Calculated properties

r2SCAN predicts that Ti2NbSi6 (C222, orthorhombic) has a theoretical band gap of 0.00 eV.

HSE06 predicts that Cu4NiGe2S7 (C2, monoclinic) has a theoretical band gap of 1.19 eV.